Computed values

Within DFT-r2SCAN, LaMgPdSi2 (I-4m2) is found to have a worst-axis ρ0λ of 23.6 ×10⁻¹⁶ Ω m².